Calculated properties

Task: estimate the r2SCAN result for a (001)-oriented surface of Sr₃Cu₂Fe₂O₅Se₂ [I4/mmm] (terminated by a half-occupied layer of Cu over Se).
Answer: Δz of surface Cu (positive away from the slab center) -0.66 Å

Task: estimate the PBE0 result for Cu on Zn's site in wurtzite ZnO [P63mc].
Answer: (+/0) CTL above the VBM 0.55 eV

Q: What does r2SCAN give for the (001) surface of In2AlP3 [I-4m2] (ending in half a plane of In over P and In, from the bulk band edges)?
A: The EA is 2.80 eV.

Task: estimate the HSE06 result for substitutional chlorine on the oxygen site (ClO) in BiCuO₂ [P2₁/m] (2e (0.8, 0.25, 0.92)).
Answer: (+/-) CTL above the VBM 1.44 eV and (+/-) CTL below the CBM 0.39 eV

Task: estimate the r2SCAN+U+rVV10 result for Cs₂NaCoCl₆ [Immm].
Answer: ΔH_f -1.68 eV/atom

Q: What does r2SCAN with HSE06 band edges give for a missing sulfur atom (VS) in marrite (AgPbAsS₃) (at (0.28, 0.05, 0.16), Wyckoff 4e, for the growth condition that minimizes the defect's E_f) (remark: further charges may be stable)?
A: The charge-state +2 formation energy (E_F at the VB maximum) is -0.53 eV, the charge-state +1 formation energy (E_F at the VB maximum) is 0.44 eV and the charge-state 0 formation energy (E_F at the VB maximum) is 1.08 eV.

Task: estimate the r2SCAN result for a nitrogen–copper defect pair (N_{O}–Cuᵢ) in alpha-Al₂O₃ (remark: N_O–Cu_i(+5) may not be converged).
Answer: (5+/3+) CTL above the VBM -1.08 eV

Q: What does r2SCAN give for a dilute Ni solute in YSi2 [P6/mmm] (remark: it replaces Si)?
A: The ΔH_sol at saturation is -0.72 eV and the ΔV is -7.8 Å³ per solute atom.

Q: What does r2SCAN give for dilute-limit Ga incorporation in Mn₆Ge₂B [P6̄2m] (remark: it replaces Ge)?
A: The ΔH_sol at saturation is 0.27 eV, the ΔV is 2.0 Å³ per solute atom and the magnetic moment of the solute atom is -0.2 Bohr magnetons.

Q: What does r2SCAN give for a (100)-oriented surface of Heusler Pd₂MnAl [Fm3̄m] (terminated by 2 Pd over MnAl)?
A: The work function is 4.72 eV.

Q: What does r2SCAN give for YZr₂N₃ [I4/mmm]?
A: The distance between the nearest zirconium and nitrogen atoms is 2.25 Å and the distance between the nearest yttrium and nitrogen atoms is 2.34 Å.

Q: What does r2SCAN with HSE06 band edges give for substitutional cadmium on the silver site (CdAg) in fischesserite Ag₃AuSe₂?
A: The (+/0) CTL above the VBM is 0.88 eV and the (+/0) CTL below the CBM is 0.01 eV.

Task: estimate the r2SCAN result for a (010)-oriented surface of Ca₂B₆O₁₁ [P2₁/c] (terminated by O over Ca, O and BO).
Answer: γ_surf 0.93 J/m2

Task: estimate the r2SCAN+rVV10 with HSE06 band edges result for a molybdenum-on-tungsten antisite (MoW) in WMoS₄ [Amm2] (in the growth environment that most promotes this defect).
Answer: defect formation energy with E_F halfway between the VBM and CBM -0.03 eV

Task: estimate the r2SCAN result for a random mixed crystal of Fe₀.₅Al₀.₅Pt₃ [Pm3̄m].
Answer: ΔH_f -0.51 eV/atom

Task: estimate the r2SCAN result for a (001)-oriented surface of ZrVP [Pnma] (terminated by Zr over P).
Answer: γ_surf 2.39 J/m2